When C on O's site next to Ti on Hf's site in HfZrO4 in Pc (polar orthorhombic phase, Hf and Zr in alternate (001) planes, charge +2, at a 3-fold site of O, C1 symmetry) is calculated with DFT-r2SCAN, the mean C–O distance (defect C to 2 O neighbours) is 1.467 Å and the net integrated spin magnetization is 0 μ_B.